Relaxed structures from a DFT study of Sb at the coincidence interface of Mo(110) with TiN(001)

They can include metastable forms and reference structures, such as a clean host or a free molecule. Learned potentials proposed many of the starting structures, and made any amorphous part.

A periodic cell (Mo69N40SbTi40), relaxed in r2SCAN with the first 32 atoms held:
150
Lattice="8.1857 0 0 1.819 10.29 0 0 0 22.2019" pbc="T T T"
N 4.09 0.006 18.455
N 6.087 2.063 18.514
N 3.911 8.24 18.514
N 8.182 0.006 18.633
Ti 6.169 0.065 18.627
Ti 4.034 2.012 18.583
Ti 6.021 4.099 18.626
Ti 3.978 6.204 18.626
Ti 5.964 8.291 18.583
Ti 3.829 10.238 18.627
N 2.019 2.012 18.674
Ti 8.172 2.114 18.725
N 4.009 4.093 18.707
N 8.087 4.115 18.713
Ti 1.993 4.153 18.685
N 1.911 6.188 18.713
N 5.989 6.21 18.707
Ti 8.005 6.15 18.685
Ti 1.826 8.189 18.725
N 7.979 8.291 18.674
Mo 4.085 3.926 20.912
Mo 5.914 6.377 20.912
Mo 2.296 1.406 21.02
Mo 7.702 8.897 21.02
Mo 7.676 1.219 21.227
Mo 5.025 1.287 21.184
Mo 6.89 3.856 21.203
Mo 3.109 6.447 21.203
Mo 4.973 9.016 21.184
Mo 2.322 9.084 21.227
Mo 1.296 3.853 21.275
Mo 8.702 6.45 21.275
Mo 4.092 0 1.065
Mo 3.182 2.602 1.112
Mo 5.881 2.574 1.097
Mo 2.307 5.139 1.148
Mo 5.005 5.146 1.096
Mo 4.12 7.716 1.097
Mo 6.824 7.695 1.111
Mo 1.376 0.044 1.157
Mo 0.46 2.549 1.173
Mo 7.699 5.153 1.15
Mo 9.545 7.745 1.171
Mo 8.631 10.251 1.16
Mo 3.199 6.424 3.348
Mo 5.905 6.43 3.347
Mo 8.643 6.431 3.348
Mo 7.714 9.008 3.347
Mo 2.294 1.276 3.35
Mo 5.003 1.286 3.355
Mo 7.724 1.282 3.371
Mo 1.372 3.844 3.358
Mo 4.099 3.859 3.363
Mo 6.815 3.852 3.351
Mo 2.291 9.006 3.354
Mo 5.018 8.994 3.364
Mo 7.711 5.099 5.517
Mo 1.385 7.749 5.512
Mo 0.471 2.545 5.571
Mo 3.207 2.561 5.595
Mo 5.909 2.556 5.578
Mo 2.284 5.135 5.572
Mo 5.007 5.129 5.586
Mo 4.111 7.715 5.563
Mo 6.824 7.701 5.613
Mo 3.195 10.284 5.591
Mo 5.914 10.289 5.572
Mo 8.635 10.287 5.597
Mo 7.742 1.248 7.812
Mo 2.292 1.257 7.794
Mo 1.388 3.747 7.804
Mo 6.912 3.849 7.791
Mo 4.116 3.87 7.835
Mo 3.192 6.387 7.763
Mo 5.874 6.402 7.837
Sb 8.683 6.447 7.773
Mo 2.268 9.002 7.819
Mo 4.963 8.95 7.846
Mo 7.68 9.052 7.809
Mo 5.044 1.34 7.853
Mo 6.39 0.154 9.99
Mo 3.732 2.034 10.043
Mo 8.36 2.425 10.005
Mo 3.592 10.151 9.976
Mo 5.729 4.062 10.09
Mo 2.253 4.47 10.089
Mo 4.265 6.301 10.086
Mo 1.646 7.876 10.058
Mo 6.216 8.33 10.058
Mo 7.737 5.902 10.189
Ti 4.077 0.023 12.08
Ti 8.174 0.015 12.109
Ti 1.987 2.091 12.133
Ti 6.082 2.07 12.127
Ti 3.901 8.256 12.138
N 2.019 0.012 12.181
N 6.142 0.024 12.183
N 4.02 2.062 12.213
N 8.14 2.083 12.197
Ti 3.985 4.141 12.199
Ti 8.088 4.126 12.169
Ti 1.899 6.19 12.2
Ti 5.991 6.189 12.217
N 1.842 8.238 12.208
Ti 7.987 8.238 12.154
N 5.956 8.271 12.23
N 1.949 4.148 12.272
N 6.023 4.106 12.266
N 3.953 6.214 12.264
N 8.028 6.172 12.28
Ti 2.029 0.012 14.286
N 4.083 0.016 14.257
Ti 6.138 0.021 14.286
N 8.176 0.015 14.289
N 1.99 2.071 14.318
Ti 4.034 2.06 14.306
N 6.086 2.068 14.286
Ti 8.135 2.074 14.299
Ti 6.034 4.114 14.35
Ti 8.032 6.179 14.345
Ti 1.851 8.247 14.31
N 7.996 8.246 14.322
N 3.901 8.251 14.293
Ti 5.953 8.261 14.312
Ti 1.951 4.133 14.365
N 3.991 4.128 14.358
N 8.085 4.128 14.354
N 1.901 6.189 14.356
Ti 3.951 6.198 14.35
N 5.994 6.188 14.366
Ti 4.086 0.012 16.442
N 6.137 0.01 16.449
N 2.037 0.011 16.45
Ti 8.18 0.01 16.489
Ti 1.983 2.061 16.509
N 4.04 2.066 16.455
Ti 6.099 2.057 16.46
N 8.137 2.064 16.485
N 1.946 4.124 16.531
Ti 3.989 4.12 16.535
N 6.046 4.126 16.499
Ti 8.096 4.114 16.522
Ti 1.895 6.194 16.514
N 3.947 6.184 16.499
Ti 6.004 6.189 16.539
N 8.046 6.187 16.525
N 1.855 8.248 16.489
N 5.952 8.245 16.456
Ti 3.893 8.252 16.46
Ti 8.009 8.252 16.511

A periodic cell (Mo69N40SbTi40), relaxed in r2SCAN with the first 32 atoms held:
150
Lattice="8.1857 0 0 1.819 10.29 0 0 0 22.2019" pbc="T T T"
N 4.09 0.006 18.455
N 6.087 2.063 18.514
N 3.911 8.24 18.514
N 8.182 0.006 18.633
Ti 6.169 0.065 18.627
Ti 4.034 2.012 18.583
Ti 6.021 4.099 18.626
Ti 3.978 6.204 18.626
Ti 5.964 8.291 18.583
Ti 3.829 10.238 18.627
N 2.019 2.012 18.674
Ti 8.172 2.114 18.725
N 4.009 4.093 18.707
N 8.087 4.115 18.713
Ti 1.993 4.153 18.685
N 1.911 6.188 18.713
N 5.989 6.21 18.707
Ti 8.005 6.15 18.685
Ti 1.826 8.189 18.725
N 7.979 8.291 18.674
Mo 4.085 3.926 20.912
Mo 5.914 6.377 20.912
Mo 2.296 1.406 21.02
Mo 7.702 8.897 21.02
Mo 7.676 1.219 21.227
Mo 5.025 1.287 21.184
Mo 6.89 3.856 21.203
Mo 3.109 6.447 21.203
Mo 4.973 9.016 21.184
Mo 2.322 9.084 21.227
Mo 1.296 3.853 21.275
Mo 8.702 6.45 21.275
Mo 4.091 0.012 1.071
Mo 3.175 2.611 1.107
Mo 5.88 2.591 1.102
Mo 5.001 5.158 1.096
Mo 4.117 7.731 1.099
Mo 6.82 7.707 1.113
Mo 1.369 0.053 1.161
Mo 0.46 2.564 1.173
Mo 2.308 5.153 1.155
Mo 7.699 5.166 1.151
Mo 9.539 7.759 1.175
Mo 8.632 10.267 1.157
Mo 3.186 6.453 3.349
Mo 5.901 6.458 3.342
Mo 2.288 1.308 3.353
Mo 4.992 1.309 3.355
Mo 7.714 1.303 3.37
Mo 1.355 3.879 3.372
Mo 4.099 3.878 3.356
Mo 6.814 3.875 3.353
Mo 8.64 6.454 3.356
Mo 2.288 9.021 3.381
Mo 5.002 9.025 3.359
Mo 7.711 9.029 3.353
Mo 1.362 0.046 5.591
Mo 4.085 0.041 5.568
Mo 6.809 0.026 5.592
Mo 0.464 2.587 5.571
Mo 3.184 2.604 5.602
Mo 5.906 2.591 5.577
Mo 2.273 5.174 5.563
Mo 4.987 5.16 5.555
Mo 7.719 5.176 5.567
Mo 4.104 7.746 5.597
Mo 6.836 7.748 5.568
Mo 9.542 7.761 5.561
Mo 2.291 1.341 7.803
Mo 7.727 1.278 7.817
Mo 6.908 3.824 7.776
Mo 1.335 3.859 7.796
Mo 4.088 3.931 7.84
Mo 3.051 6.464 7.762
Mo 8.693 6.489 7.794
Mo 7.696 9.033 7.8
Mo 2.258 9.071 7.808
Mo 5.028 1.369 7.853
Sb 5.893 6.412 7.934
Mo 4.94 9.094 7.851
Mo 6.398 0.157 9.972
Mo 8.389 2.435 10.012
Mo 1.64 7.892 10.004
Mo 6.266 8.296 10.048
Mo 3.61 10.143 9.98
Mo 3.75 2.005 10.064
Mo 5.729 3.922 10.101
Mo 2.241 4.444 10.111
Mo 7.837 5.736 10.081
Mo 4.171 6.245 10.135
Ti 2.001 2.068 12.144
Ti 6.098 2.051 12.121
Ti 3.906 8.234 12.129
Ti 8.003 8.208 12.117
Ti 1.82 10.288 12.105
Ti 5.915 10.279 12.062
N 6.155 -0.001 12.175
N 4.034 2.034 12.222
N 8.155 2.066 12.198
Ti 4.003 4.117 12.22
Ti 8.104 4.103 12.2
Ti 1.895 6.175 12.183
Ti 6.013 6.15 12.197
N 1.851 8.22 12.195
N 5.971 8.234 12.203
N 3.851 10.278 12.182
N 1.967 4.126 12.282
N 6.043 4.089 12.269
N 8.041 6.149 12.254
N 3.959 6.19 12.265
N 5.912 10.286 14.25
Ti 6.145 0.003 14.281
Ti 4.043 2.038 14.305
N 1.999 2.055 14.323
N 6.095 2.052 14.291
Ti 8.146 2.054 14.31
Ti 6.041 4.1 14.349
Ti 3.96 6.187 14.337
Ti 1.856 8.23 14.3
N 3.907 8.234 14.286
Ti 5.961 8.245 14.293
N 8.002 8.231 14.311
N 1.818 10.287 14.286
Ti 3.859 10.282 14.284
Ti 1.962 4.119 14.369
N 4 4.113 14.363
N 8.094 4.113 14.355
N 1.907 6.173 14.354
N 6.001 6.173 14.353
Ti 8.039 6.169 14.354
N 2.041 0.002 16.448
Ti 4.091 0.002 16.442
N 6.141 0.002 16.447
N 5.956 8.237 16.448
Ti 8.183 0.002 16.486
Ti 6.103 2.049 16.462
Ti 1.989 2.05 16.511
N 4.044 2.057 16.455
N 8.141 2.055 16.488
N 1.95 4.115 16.533
Ti 3.994 4.113 16.533
N 6.05 4.119 16.499
Ti 8.1 4.109 16.51
Ti 1.9 6.187 16.516
N 3.951 6.176 16.495
Ti 6.007 6.184 16.535
N 8.05 6.18 16.527
N 1.858 8.239 16.485
Ti 3.897 8.245 16.458
Ti 8.011 8.243 16.509

A slab (Mo69N40SbTi40), relaxed in r2SCAN with the first 32 atoms held:
150
Lattice="8.1857 0 0 1.819 10.29 0 0 0 33.25" pbc="T T F"
N 4.089 0.005 12.863
N 6.086 2.062 12.922
N 3.911 8.238 12.922
N 8.182 0.005 13.041
Ti 6.168 0.064 13.035
Ti 4.034 2.011 12.991
Ti 6.02 4.098 13.034
Ti 3.977 6.202 13.034
Ti 5.963 8.289 12.991
Ti 3.829 10.236 13.035
N 2.019 2.01 13.082
Ti 8.172 2.113 13.133
N 4.009 4.092 13.115
N 8.086 4.113 13.121
Ti 1.993 4.152 13.093
Ti 8.005 6.148 13.093
N 1.911 6.187 13.121
N 5.988 6.208 13.115
Ti 1.825 8.187 13.133
N 7.979 8.29 13.082
Mo 4.084 3.924 15.32
Mo 5.913 6.376 15.32
Mo 2.296 1.404 15.428
Mo 7.701 8.896 15.428
Mo 7.676 1.217 15.636
Mo 5.024 1.285 15.592
Mo 6.889 3.854 15.612
Mo 3.108 6.446 15.612
Mo 4.973 9.015 15.592
Mo 2.321 9.083 15.636
Mo 1.295 3.851 15.683
Mo 8.702 6.449 15.683
N 2.042 0.005 6.498
N 6.136 0.005 6.498
N 4.043 2.067 6.505
N 8.138 2.067 6.509
N 1.952 4.123 6.532
N 6.045 4.124 6.524
N 3.952 6.176 6.524
N 8.045 6.177 6.532
N 1.859 8.233 6.509
N 5.954 8.233 6.505
Ti 4.089 0.005 6.669
Ti 8.182 0.005 6.69
Ti 1.997 2.067 6.703
Ti 6.091 2.069 6.685
Ti 3.998 4.125 6.712
Ti 8.091 4.125 6.714
Ti 1.906 6.175 6.714
Ti 5.999 6.175 6.712
Ti 3.906 8.23 6.685
Ti 8 8.232 6.703
Ti 2.038 0.005 8.713
N 4.089 0.005 8.677
Ti 6.14 0.005 8.713
N 8.182 0.005 8.716
N 1.997 2.065 8.735
Ti 4.042 2.066 8.722
N 6.092 2.065 8.701
Ti 8.14 2.064 8.722
Ti 1.952 4.121 8.746
Ti 6.044 4.125 8.739
N 8.092 4.122 8.747
N 1.906 6.178 8.747
Ti 3.953 6.175 8.739
Ti 8.045 6.179 8.746
Ti 1.857 8.236 8.722
N 3.905 8.235 8.701
Ti 5.956 8.234 8.722
N 8.001 8.235 8.735
N 3.998 4.122 8.751
N 6 6.178 8.752
Ti 4.089 0.005 10.83
Ti 6.102 2.06 10.843
Ti 3.895 8.24 10.843
N 2.038 0.005 10.871
N 6.14 0.005 10.871
Ti 8.182 0.005 10.862
Ti 1.989 2.057 10.879
N 4.042 2.064 10.872
N 8.141 2.062 10.904
N 1.951 4.12 10.931
Ti 3.994 4.117 10.907
N 6.047 4.124 10.903
Ti 8.098 4.114 10.885
Ti 1.9 6.186 10.885
N 3.951 6.176 10.903
Ti 6.003 6.183 10.909
N 8.047 6.18 10.932
N 1.856 8.238 10.905
N 5.956 8.236 10.872
Ti 8.008 8.243 10.879
Mo 4.087 0.003 17.674
Mo 3.178 2.603 17.728
Mo 5.878 2.579 17.709
Mo 4.995 5.15 17.711
Mo 4.113 7.718 17.713
Mo 6.819 7.696 17.734
Mo 1.367 0.044 17.777
Mo 0.458 2.551 17.793
Mo 2.297 5.144 17.769
Mo 7.692 5.156 17.767
Mo 9.537 7.747 17.787
Mo 8.63 10.254 17.776
Mo 2.288 1.279 19.974
Mo 4.996 1.291 19.971
Mo 7.71 1.296 19.983
Mo 1.357 3.856 19.976
Mo 4.091 3.857 19.968
Mo 6.81 3.871 19.966
Mo 3.179 6.433 19.975
Mo 5.89 6.442 19.97
Mo 8.641 6.433 19.985
Mo 2.283 9.007 19.988
Mo 4.997 9.009 19.981
Mo 7.703 9.011 19.975
Mo 1.35 0.009 22.218
Mo 6.819 0.005 22.203
Mo 3.174 2.57 22.207
Mo 5.884 2.559 22.21
Mo 8.638 2.578 22.193
Mo 4.995 5.146 22.192
Mo 7.717 5.141 22.182
Mo 2.279 5.166 22.213
Mo 4.098 7.743 22.227
Mo 6.825 7.716 22.187
Mo 9.547 7.729 22.204
Mo 5.89 10.281 22.24
Mo 7.707 1.294 24.43
Mo 1.366 3.848 24.432
Mo 4.092 3.871 24.437
Mo 6.82 3.858 24.433
Mo 5.87 6.436 24.388
Mo 8.618 6.45 24.429
Mo 5.026 8.997 24.443
Mo 7.729 9.035 24.399
Mo 2.272 1.275 24.469
Mo 4.984 1.308 24.466
Mo 3.162 6.444 24.454
Mo 2.298 8.992 24.46
Mo 3.177 2.648 26.541
Mo 5.922 2.689 26.518
Mo 2.294 5.094 26.53
Mo 5.004 5.174 26.529
Mo 7.761 5.152 26.489
Mo 9.508 7.666 26.478
Mo 1.107 0.071 26.592
Mo 0.466 2.535 26.597
Mo 8.701 10.284 26.56
Sb 6.635 7.84 26.829

A slab (Mo69N40SbTi40), relaxed in r2SCAN with the first 32 atoms held:
150
Lattice="8.1857 0 0 1.819 10.29 0 0 0 33.25" pbc="T T F"
N 4.089 0.005 12.863
N 6.086 2.062 12.922
N 3.911 8.238 12.922
N 8.182 0.005 13.041
Ti 6.168 0.064 13.035
Ti 4.034 2.011 12.991
Ti 6.02 4.098 13.034
Ti 3.977 6.202 13.034
Ti 5.963 8.289 12.991
Ti 3.829 10.236 13.035
N 2.019 2.01 13.082
Ti 8.172 2.113 13.133
N 4.009 4.092 13.115
N 8.086 4.113 13.121
Ti 1.993 4.152 13.093
Ti 8.005 6.148 13.093
N 1.911 6.187 13.121
N 5.988 6.208 13.115
Ti 1.825 8.187 13.133
N 7.979 8.29 13.082
Mo 4.084 3.924 15.32
Mo 5.913 6.376 15.32
Mo 2.296 1.404 15.428
Mo 7.701 8.896 15.428
Mo 7.676 1.217 15.636
Mo 5.024 1.285 15.592
Mo 6.889 3.854 15.612
Mo 3.108 6.446 15.612
Mo 4.973 9.015 15.592
Mo 2.321 9.083 15.636
Mo 1.295 3.851 15.683
Mo 8.702 6.449 15.683
N 2.042 0.005 6.498
N 6.136 0.005 6.498
N 4.043 2.067 6.505
N 8.138 2.067 6.509
N 1.952 4.123 6.532
N 6.045 4.124 6.524
N 3.952 6.176 6.524
N 8.045 6.177 6.532
N 1.859 8.233 6.509
N 5.954 8.233 6.505
Ti 4.089 0.005 6.669
Ti 8.182 0.005 6.69
Ti 1.997 2.068 6.703
Ti 6.091 2.07 6.685
Ti 3.998 4.125 6.712
Ti 8.091 4.125 6.714
Ti 1.906 6.175 6.714
Ti 5.999 6.176 6.712
Ti 3.906 8.231 6.685
Ti 8 8.232 6.703
Ti 2.038 0.005 8.713
N 4.089 0.005 8.676
Ti 6.14 0.005 8.713
N 8.182 0.005 8.716
N 1.997 2.065 8.735
Ti 4.042 2.066 8.722
N 6.092 2.065 8.701
Ti 8.14 2.064 8.722
Ti 1.952 4.121 8.746
Ti 6.044 4.125 8.739
N 8.091 4.122 8.747
N 1.906 6.178 8.746
Ti 3.953 6.175 8.739
Ti 8.045 6.179 8.746
Ti 1.857 8.236 8.722
N 3.906 8.235 8.701
Ti 5.955 8.234 8.722
N 8.001 8.235 8.735
N 3.998 4.122 8.751
N 6 6.178 8.751
Ti 4.089 0.005 10.83
Ti 6.102 2.06 10.843
Ti 3.895 8.24 10.843
N 2.038 0.005 10.871
N 6.14 0.005 10.872
Ti 8.182 0.005 10.861
Ti 1.989 2.057 10.879
N 4.042 2.064 10.872
N 8.141 2.062 10.904
N 1.95 4.12 10.932
Ti 3.994 4.117 10.908
N 6.046 4.125 10.903
Ti 8.098 4.114 10.885
Ti 1.9 6.187 10.885
N 3.951 6.176 10.903
Ti 6.003 6.183 10.907
N 8.047 6.18 10.932
N 1.856 8.238 10.904
N 5.956 8.236 10.872
Ti 8.008 8.243 10.879
Mo 4.087 0.005 17.671
Mo 3.173 2.602 17.731
Mo 5.879 2.581 17.71
Mo 4.998 5.149 17.713
Mo 4.116 7.717 17.713
Mo 6.819 7.696 17.726
Mo 1.364 0.044 17.779
Mo 0.455 2.551 17.784
Mo 2.3 5.141 17.771
Mo 7.696 5.154 17.773
Mo 9.538 7.745 17.788
Mo 8.628 10.253 17.783
Mo 2.284 1.281 19.969
Mo 4.988 1.294 19.979
Mo 7.705 1.292 19.984
Mo 1.352 3.859 19.988
Mo 4.101 3.852 19.974
Mo 6.813 3.859 19.977
Mo 3.178 6.431 19.967
Mo 5.897 6.432 19.975
Mo 8.631 6.441 19.977
Mo 2.286 8.998 19.984
Mo 5.003 8.999 19.974
Mo 7.704 9.015 19.963
Mo 1.359 0.011 22.2
Mo 4.099 0.01 22.227
Mo 3.169 2.58 22.195
Mo 5.897 2.558 22.228
Mo 8.628 2.569 22.217
Mo 2.266 5.148 22.183
Mo 4.986 5.138 22.198
Mo 7.7 5.128 22.212
Mo 4.104 7.733 22.204
Mo 6.817 7.717 22.213
Mo 9.533 7.716 22.2
Mo 8.638 10.285 22.194
Mo 2.282 1.273 24.44
Mo 4.996 1.275 24.404
Mo 4.084 3.841 24.406
Mo 1.344 3.862 24.397
Mo 3.198 6.432 24.424
Mo 5.92 6.434 24.437
Mo 8.647 6.424 24.425
Mo 2.271 9.007 24.395
Mo 7.708 1.294 24.454
Mo 6.783 3.857 24.483
Mo 4.991 9.024 24.462
Mo 7.686 9.012 24.464
Mo 3.012 2.68 26.549
Mo 2.289 5.161 26.524
Mo 7.867 5.165 26.506
Mo 6.776 7.647 26.523
Mo 3.996 7.718 26.487
Mo 1.28 0.019 26.561
Mo 0.581 2.563 26.57
Mo 9.504 7.773 26.559
Mo 8.837 10.159 26.582
Sb 5.116 5.025 26.956

A slab (Mo69N40SbTi40), relaxed in r2SCAN with the first 32 atoms held:
150
Lattice="8.1857 0 0 1.819 10.29 0 0 0 33.25" pbc="T T F"
N 4.089 0.005 12.863
N 6.086 2.062 12.922
N 3.911 8.238 12.922
N 8.182 0.005 13.041
Ti 6.168 0.064 13.035
Ti 4.034 2.011 12.991
Ti 6.02 4.098 13.034
Ti 3.977 6.202 13.034
Ti 5.963 8.289 12.991
Ti 3.829 10.236 13.035
N 2.019 2.01 13.082
Ti 8.172 2.113 13.133
N 4.009 4.092 13.115
N 8.086 4.113 13.121
Ti 1.993 4.152 13.093
Ti 8.005 6.148 13.093
N 1.911 6.187 13.121
N 5.988 6.208 13.115
Ti 1.825 8.187 13.133
N 7.979 8.29 13.082
Mo 4.084 3.924 15.32
Mo 5.913 6.376 15.32
Mo 2.296 1.404 15.428
Mo 7.701 8.896 15.428
Mo 7.676 1.217 15.636
Mo 5.024 1.285 15.592
Mo 6.889 3.854 15.612
Mo 3.108 6.446 15.612
Mo 4.973 9.015 15.592
Mo 2.321 9.083 15.636
Mo 1.295 3.851 15.683
Mo 8.702 6.449 15.683
N 2.042 0.005 6.498
N 6.135 0.005 6.498
N 4.043 2.067 6.505
N 8.138 2.067 6.51
N 1.952 4.123 6.533
N 6.045 4.124 6.524
N 3.952 6.176 6.524
N 8.045 6.177 6.532
N 1.859 8.233 6.509
N 5.953 8.233 6.505
Ti 4.089 0.005 6.669
Ti 8.181 0.005 6.69
Ti 1.997 2.068 6.703
Ti 6.091 2.07 6.686
Ti 3.998 4.125 6.713
Ti 8.091 4.125 6.715
Ti 1.906 6.175 6.714
Ti 5.999 6.176 6.713
Ti 3.905 8.231 6.685
Ti 7.999 8.232 6.703
Ti 2.038 0.005 8.713
N 4.089 0.005 8.677
Ti 6.139 0.005 8.713
N 8.182 0.005 8.716
N 1.996 2.065 8.736
Ti 4.041 2.066 8.722
N 6.091 2.065 8.701
Ti 8.14 2.064 8.722
Ti 1.952 4.121 8.747
Ti 6.044 4.125 8.74
N 8.091 4.122 8.747
N 1.905 6.178 8.747
Ti 3.953 6.175 8.739
Ti 8.045 6.18 8.746
Ti 1.857 8.236 8.722
N 3.905 8.235 8.701
Ti 5.955 8.234 8.722
N 8 8.235 8.736
N 3.997 4.122 8.752
N 5.999 6.178 8.752
Ti 4.089 0.005 10.83
Ti 6.102 2.06 10.843
Ti 3.895 8.24 10.843
N 2.038 0.005 10.872
N 6.14 0.005 10.872
Ti 8.182 0.005 10.861
Ti 1.989 2.057 10.879
N 4.041 2.064 10.872
N 8.141 2.062 10.905
N 1.95 4.12 10.932
Ti 3.994 4.117 10.909
N 6.046 4.125 10.904
Ti 8.098 4.114 10.885
Ti 1.899 6.187 10.885
N 3.951 6.176 10.903
Ti 6.003 6.183 10.909
N 8.046 6.18 10.932
N 1.856 8.238 10.904
N 5.955 8.236 10.872
Ti 8.008 8.243 10.879
Mo 4.09 0.006 17.678
Mo 3.176 2.605 17.729
Mo 5.881 2.583 17.712
Mo 5 5.152 17.714
Mo 4.121 7.719 17.711
Mo 6.822 7.699 17.727
Mo 1.365 0.046 17.778
Mo 0.461 2.553 17.787
Mo 2.305 5.144 17.771
Mo 7.697 5.157 17.771
Mo 9.538 7.747 17.788
Mo 8.63 10.257 17.774
Mo 2.294 1.294 19.971
Mo 4.993 1.295 19.971
Mo 7.708 1.3 19.988
Mo 1.355 3.867 19.984
Mo 4.108 3.858 19.977
Mo 6.819 3.867 19.98
Mo 3.179 6.438 19.972
Mo 5.903 6.437 19.973
Mo 8.64 6.443 19.982
Mo 2.294 9.011 19.975
Mo 5.003 9.007 19.969
Mo 7.713 9.013 19.972
Mo 1.36 0.01 22.197
Mo 4.108 0.024 22.216
Mo 6.833 0.008 22.196
Mo 0.456 2.576 22.208
Mo 3.17 2.59 22.201
Mo 5.904 2.571 22.234
Mo 4.992 5.148 22.199
Mo 7.705 5.133 22.208
Mo 2.276 5.151 22.194
Mo 4.106 7.732 22.206
Mo 6.816 7.731 22.205
Mo 9.539 7.719 22.199
Mo 2.292 1.278 24.419
Mo 5.003 1.297 24.413
Mo 7.715 1.309 24.45
Mo 1.345 3.888 24.42
Mo 4.127 3.853 24.439
Mo 3.176 6.444 24.415
Mo 5.931 6.442 24.45
Mo 8.637 6.46 24.417
Mo 2.276 9.005 24.405
Mo 7.704 9.043 24.438
Mo 6.811 3.867 24.455
Mo 4.996 9.029 24.461
Mo 0.646 2.555 26.55
Mo 3.044 2.632 26.536
Mo 2.379 5.07 26.545
Mo 4.953 5.293 26.526
Mo 4.036 7.675 26.521
Mo 6.752 7.858 26.482
Mo 1.243 0.003 26.577
Mo 9.5 7.733 26.58
Mo 8.845 10.135 26.597
Sb 7.764 5.255 27.016

A slab (Mo70N40SbTi40), relaxed in r2SCAN with the first 32 atoms held:
151
Lattice="8.1857 0 0 1.819 10.29 0 0 0 33.25" pbc="T T F"
N 4.089 0.005 12.863
N 6.086 2.062 12.922
N 3.911 8.238 12.922
N 8.182 0.005 13.041
Ti 6.168 0.064 13.035
Ti 4.034 2.011 12.991
Ti 6.02 4.098 13.034
Ti 3.977 6.202 13.034
Ti 5.963 8.289 12.991
Ti 3.829 10.236 13.035
N 2.019 2.01 13.082
Ti 8.172 2.113 13.133
N 4.009 4.092 13.115
N 8.086 4.113 13.121
Ti 1.993 4.152 13.093
Ti 8.005 6.148 13.093
N 1.911 6.187 13.121
N 5.988 6.208 13.115
Ti 1.825 8.187 13.133
N 7.979 8.29 13.082
Mo 4.084 3.924 15.32
Mo 5.913 6.376 15.32
Mo 2.296 1.404 15.428
Mo 7.701 8.896 15.428
Mo 7.676 1.217 15.636
Mo 5.024 1.285 15.592
Mo 6.889 3.854 15.612
Mo 3.108 6.446 15.612
Mo 4.973 9.015 15.592
Mo 2.321 9.083 15.636
Mo 1.295 3.851 15.683
Mo 8.702 6.449 15.683
Sb 5.964 8.202 4.451
N 2.036 0.018 6.539
N 6.141 0.015 6.545
N 4.043 2.07 6.505
N 8.139 2.066 6.516
N 1.952 4.123 6.539
N 6.046 4.119 6.521
N 1.859 8.233 6.486
Ti 4.09 0.048 6.605
Ti 6.001 6.133 6.633
N 3.948 6.165 6.573
N 8.052 6.165 6.577
Ti 3.861 8.229 6.627
N 5.954 8.234 6.617
Ti 8.044 8.231 6.635
Ti 8.182 0.012 6.69
Ti 1.99 2.069 6.705
Ti 6.1 2.075 6.692
Ti 3.991 4.118 6.718
Ti 8.098 4.124 6.717
Ti 1.906 6.167 6.716
N 4.089 0.003 8.659
N 8.182 0.004 8.715
N 1.997 2.063 8.736
Ti 4.043 2.061 8.729
N 6.092 2.063 8.704
Ti 8.14 2.061 8.73
Ti 6.043 4.13 8.748
N 8.091 4.123 8.747
N 1.905 6.179 8.746
Ti 3.963 6.182 8.736
N 5.999 6.181 8.727
Ti 8.034 6.186 8.743
Ti 1.857 8.237 8.734
N 3.908 8.235 8.683
Ti 5.954 8.236 8.722
N 7.997 8.236 8.712
Ti 3.869 10.288 8.71
Ti 7.949 10.289 8.709
Ti 1.953 4.123 8.755
N 3.997 4.124 8.754
Ti 4.09 0.008 10.833
Ti 6.106 2.062 10.841
Ti 3.885 8.241 10.844
N 2.038 0.004 10.874
N 6.139 0.005 10.874
Ti 8.181 0.007 10.864
Ti 1.986 2.057 10.88
N 4.041 2.064 10.876
N 8.141 2.063 10.908
N 1.95 4.12 10.934
Ti 3.993 4.116 10.903
N 6.046 4.126 10.905
Ti 8.098 4.115 10.884
Ti 1.9 6.184 10.884
N 3.952 6.176 10.906
Ti 6.002 6.184 10.922
N 8.045 6.182 10.935
N 1.855 8.238 10.91
N 5.955 8.238 10.854
Ti 8.014 8.244 10.885
Mo 4.088 0.005 17.677
Mo 3.176 2.599 17.727
Mo 5.879 2.58 17.711
Mo 4.998 5.15 17.71
Mo 4.117 7.721 17.712
Mo 6.82 7.701 17.727
Mo 1.366 0.045 17.779
Mo 0.459 2.551 17.789
Mo 2.303 5.143 17.768
Mo 7.693 5.157 17.767
Mo 9.537 7.749 17.789
Mo 8.63 10.255 17.778
Mo 2.293 1.281 19.977
Mo 4.993 1.294 19.978
Mo 7.706 1.29 19.986
Mo 1.356 3.857 19.975
Mo 4.1 3.86 19.971
Mo 6.816 3.865 19.973
Mo 3.179 6.435 19.973
Mo 5.894 6.441 19.972
Mo 8.639 6.444 19.976
Mo 2.289 9.011 19.987
Mo 5.002 9.006 19.978
Mo 7.701 9.019 19.977
Mo 1.353 0.01 22.21
Mo 6.821 0 22.21
Mo 0.46 2.577 22.199
Mo 3.173 2.585 22.21
Mo 5.881 2.557 22.211
Mo 7.717 5.139 22.184
Mo 2.276 5.162 22.184
Mo 4.997 5.15 22.195
Mo 4.112 7.744 22.211
Mo 6.82 7.716 22.21
Mo 9.533 7.723 22.199
Mo 4.087 0.005 22.25
Mo 2.28 1.272 24.448
Mo 7.69 1.314 24.429
Mo 1.337 3.867 24.419
Mo 4.103 3.856 24.438
Mo 6.822 3.876 24.384
Mo 3.17 6.425 24.383
Mo 5.889 6.444 24.437
Mo 8.655 6.434 24.419
Mo 2.303 8.987 24.429
Mo 7.712 9.029 24.448
Mo 4.989 1.313 24.473
Mo 5.003 8.988 24.473
Mo 3.04 2.578 26.511
Mo 8.607 2.615 26.516
Mo 1.385 7.686 26.516
Mo 6.95 7.724 26.509
Mo 1.163 0.109 26.579
Mo 2.329 5.09 26.56
Mo 7.661 5.212 26.56
Mo 8.83 10.191 26.578
Mo 4.585 6.287 26.75
Mo 5.404 4.017 26.75
